First-principles data

HSE06 gives PbSnTe2 (space group P1, triclinic) a computed electronic band gap of 0.6 eV.
PBEsol predicts that MoRh (space group P4/mmm, tetragonal) (-1.6% equibiaxial strain in (001)) has a computed electronic band gap of 0.0 eV. Measurements on unstrained MoRh (phase not stated) find a band gap of 0 eV (a metal, no gap).
PBEsol predicts that CaMgCd2Al2 (space group P-3m1) has a computed electronic band gap of 0.0 eV.
HSE06 predicts that UIrGa5 (space group P4/mmm, tetragonal) (uniaxially strained by +1% along [100]) has a computed electronic band gap of 0.0 eV.
r²SCAN gives LuRu2GaC (space group Cmcm) a computed electronic band gap of 0.0 eV.
optB88-vdW predicts that Sr3Pd3Ga2Sn (space group Ima2) has a computed electronic band gap of 0.0 eV.
HSE06 predicts that ordered RuAs1.5P0.5 (space group Pm, monoclinic) (+2.4% equibiaxial strain in (001)) has a computed electronic band gap of 0.8 eV.
evGW0@r²SCAN predicts that elemental sulfur (space group P3221, trigonal) (at 1.5 GPa) has a computed electronic band gap of 3.7 eV. In experiments on S (Fddd) at ambient pressure, the band gap is 2.6 eV (300 K).